Nb2TiSnS4Se4 (C2/m, #12) was studied in r²SCAN+rVV10, where its formation enthalpy equals -1.00 eV atom⁻¹.

Within PET-OMAD-S+D3(BJ) (machine-learned potential), PbZnTe2 (P3m1, #156) is found to have a formation enthalpy of -0.10 eV atom⁻¹.

LaIr2Ga2 (P4/nmm) was studied in optB86b-vdW (remark: doubtful: it includes the strain energy of another functional's geometry), where its formation enthalpy equals -0.75 eV atom⁻¹.

GaAl3As2Sb2 (P3m1, #156) was studied in DFT (LDA) (remark: doubtful: it includes the strain energy of another functional's geometry), where its formation enthalpy equals -0.24 eV atom⁻¹.

Within vdW-DF2, CdBe3Te4 (I-42m, #121) is found to have a formation enthalpy of -0.35 eV atom⁻¹.

Within r²SCAN+SOC, CaYAgS3 (P21/m, #11) (remark: doubtful: it includes the strain energy of another functional's geometry) is found to have a formation enthalpy of -1.82 eV atom⁻¹.

Pt2Co3Cu3 (C222, #21) was studied in rev-vdW-DF2, where its formation enthalpy equals 0.03 eV atom⁻¹.

In6Ga2PtO8 (Fm-3m, #225) was studied in SevenNet-l3i5 (machine-learned potential), where its formation enthalpy equals -1.47 eV atom⁻¹.

Within DFT (LDA), WHf2S6 (P-31m, #162) is found to have a formation enthalpy of -1.18 eV atom⁻¹.

Co4Hf2SiGe3 (Amm2, #38) was studied in N12, where its formation enthalpy equals -0.75 eV atom⁻¹.

Within MACE-MPA-0 (machine-learned potential), Li3PO4 (I-42m, #121) is found to have a formation enthalpy of -2.52 eV atom⁻¹. Measurements on Li3PO4 (phase not stated) find a formation enthalpy of -2095.8 kJ/mol, or -2.7152 eV/atom (298.15 K).

Y3PtPd2In3 (P-62m, #189) was studied in DFT-PBEsol, where its formation enthalpy equals -0.89 eV atom⁻¹.

PtBiSb (P213, #198) was studied in r²SCAN+SOC (remark: doubtful: it includes the strain energy of another functional's geometry), where its formation enthalpy equals -0.34 eV atom⁻¹.

HfZrGa2 (I41md, #109) was studied in DFT-r2SCAN, where its formation enthalpy equals -0.67 eV atom⁻¹.

ThSi2-type YSi2 was studied in PET-OMAD-S (machine-learned potential), where its formation enthalpy equals -0.62 eV atom⁻¹.

Zn2Cd2S3Se (Pmm2) was studied in DFT-PBEsol, where its formation enthalpy equals -0.67 eV atom⁻¹.

Within DFT-PBEsol, MgCd3TeSe3 (R3m, #160) is found to have a formation enthalpy of -0.65 eV atom⁻¹.

Sc2Pd3Au4 (C2/m, #12) was studied in PET-MAD-S 1.6 (machine-learned potential), where its formation enthalpy equals -0.71 eV atom⁻¹.

KBS2 (R-3c, #167) was studied in PBEsol+D3(BJ) (remark: doubtful: it includes the strain energy of another functional's geometry), where its formation enthalpy equals -1.01 eV atom⁻¹.

AuCuIn (I4/mmm) was studied in vdW-DF-cx (remark: doubtful: it includes the strain energy of another functional's geometry), where its formation enthalpy equals -0.08 eV atom⁻¹.

TaMoN (P4/nmm, #129) was studied in PET-MAD-S 1.6 (machine-learned potential), where its formation enthalpy equals -0.89 eV atom⁻¹.

Cd3HgGe2Te8 (C2) was studied in DFT-HSE06, where its formation enthalpy equals -0.31 eV atom⁻¹.

ZrAg2In (P4mm, #99) was studied in r²SCAN+D3(BJ)-ATM, where its formation enthalpy equals -0.12 eV atom⁻¹.

Within vdW-DF2, Rh8Al (I4/mmm, #139) (remark: doubtful: it includes the strain energy of another functional's geometry) is found to have a formation enthalpy of -0.07 eV atom⁻¹.

Within DFT-r2SCAN, Rb2NiH4 (I4/mmm) is found to have a formation enthalpy of -0.24 eV atom⁻¹.

A sheet of Hf2S3Se (P21/m) (1 layer) was studied in DFT (LDA) (remark: doubtful: it includes the strain energy of another functional's geometry), where its formation enthalpy equals -1.56 eV atom⁻¹.

Within DFT-r2SCAN, Hf3Ni2Si4 (C2/m) is found to have a formation enthalpy of -0.79 eV atom⁻¹.

Within DFT-PBEsol, Y2AgSn (P4/mmm, #123) is found to have a formation enthalpy of -0.57 eV atom⁻¹.

Within DFT-r2SCAN, CdSnZn2Te4 (I-4) is found to have a formation enthalpy of -0.37 eV atom⁻¹.

Ba2InSnAs (P21/m, #11) was studied in DFT-r2SCAN, where its formation enthalpy equals -0.93 eV atom⁻¹.

Ag2CdSnTe2SSe (P1, #1) was studied in DFT-r2SCAN, where its formation enthalpy equals -0.34 eV atom⁻¹.

Within DFT-HSE06, Zr4RhGa (I422, #97) (remark: doubtful: it includes the strain energy of another functional's geometry) is found to have a formation enthalpy of -0.57 eV atom⁻¹.